Calculated properties

1. ordered Hf0.5Zr0.5O2 in Pc, hydrogen-oxygen pair (H(i)–O(i)), polar orthorhombic phase, Hf and Zr in alternate (001) planes, charge 0, spin 1/2, about C1 symmetry, nucleus: Zr with 8 O at 2.08 to 2.25 Å, 2.23 Å from the atom with the most spin: HSE06 (remark: this charge is never the stable one; the isotropic part is numerically unsure by about 3 MHz; the isotropic part lacks core polarization) ⁹¹Zr isotropic hyperfine coupling constant 13.0 MHz
2. monoclinic ZrO2 in P21/c, interstitial O, charge +1, spin 1/2, about C1 symmetry, nucleus: Zr with 7 O at 2.07 to 2.27 Å, 3.25 Å from the atom with the most spin: PBEsol on HSE06 geometries (remark: this charge is never the stable one; the isotropic part is numerically unsure by about 3 MHz; the isotropic part lacks core polarization) ⁹¹Zr isotropic hyperfine coupling constant 3.25 MHz
3. ZrSiO4 in I41/amd, vacancy of O, charge -1, spin 1/2, about Cs symmetry, nucleus: Zr with 7 O at 2.21 to 2.37 Å, with the most spin: PBEsol on HSE06 geometries (remark: hardly checked against measurements for such a metal; much of the isotropic part may be the PAW potential's error; the isotropic part is numerically unsure by about 3 MHz; the orbital term is left out, and may be large; the isotropic part lacks core polarization) ⁹¹Zr isotropic hyperfine coupling constant 65.1 MHz